DFT results

CrB-type ScSi (Cmcm)
functional: HSE12s+SOC
average volume per atom: 18.0 Å³/atom

MgCdHg4Te6 (P3m1), +1.5% biaxial strain in the (0001) plane
functional: r²SCAN
average volume per atom: 35.8 Å³/atom

potassium rubidium thallium oxide (KRbTl2O2) (#8)
functional: r²SCAN
average volume per atom: 24.7 Å³/atom

Y3Lu3Al2O2 (Fmmm)
functional: r²SCAN
average volume per atom: 20.2 Å³/atom

CaAgSCl (R3m)
functional: LDA
average volume per atom: 23.0 Å³/atom

Ba4As2ClBr (#10)
functional: SevenNet-l3i5 (machine-learned potential)
average volume per atom: 37.9 Å³/atom

scandium tungsten nitride (ScWN3) (#40)
functional: r²SCAN
average volume per atom: 13.2 Å³/atom

WPtS3Te (#156)
functional: r²SCAN+rVV10
average volume per atom: 20.6 Å³/atom